{"formula": "an O vacancy with added Cl near the interface of amorphous Al2O3 on amorphous InGaZnO4", "case": "0.7 Å into the amorphous InGaZnO4 from interface 2", "xc": "hybrid DFT (HSE06)", "remark": "one site in one model; shallow levels aren't counted", "stable charge across the gap of amorphous InGaZnO4 [e]": 1}
{"formula": "V_O + H near the interface of a-SiO2 on a-InGaZnO4 (model 2)", "case": "6.4 Å into the a-InGaZnO4 from interface 2", "xc": "hybrid DFT (HSE06)", "remark": "one site in one model; shallow levels aren't counted; the passivant doesn't stay bonded at the defect; includes a wider rearrangement of the stack", "stable charge across the gap of amorphous InGaZnO4 [e]": 3}
{"formula": "a regular Ga atom (as a self-trapping site) near the interface of amorphous HfO2 on amorphous InGaZnO4", "case": "6.4 Å into the amorphous InGaZnO4 from interface 1, at a site bonded to 4 O", "xc": "hybrid DFT (HSE06)", "remark": "one site in one model; shallow levels aren't counted", "stable charge across the gap of amorphous InGaZnO4 [e]": 0.00}